Simulation summary

formula, case, functional, remark, result
gas-phase ion-pair dissociation e⁻ + CaF2 → CaF⁺ + F⁻ + e⁻, -, CCSD(T)//ωB97X-D3(BJ), not checked against measurements, 0 K thermochemical threshold energy 8.54 eV
a-InGaZnO (In:Ga:Zn = 5:1:3), "Ga atom (neighbours O at 1.82, 1.83 and 1.88 Å; nearest metal Ga at 3.04 Å; 1.84 Å from the defect) with the most spin in its sphere at an O vacancy (charge +1; the missing O was bonded to 1 Ga and 2 Zn; nearest metals Ga at 1.8 Å, Zn at 2.0 Å, Zn at 2.2 Å, In at 2.9 Å and Ga at 3.4 Å)", HSE06 on r²SCAN geometries, not checked against measurements; a learned potential made the glass; this method's Ga and In couplings were 30 to 70% too small in two measured radicals; the isotropic part lacks core polarization; this form is never the stable one in HSE06, isotropic ⁶⁹Ga hyperfine interaction A_iso 904 MHz; gallium-69 principal hyperfine value of least magnitude 851 MHz; ⁶⁹Ga hyperfine coupling Ayy (intermediate-magnitude principal value) 853 MHz; largest-magnitude ⁶⁹Ga A-tensor principal component 1007 MHz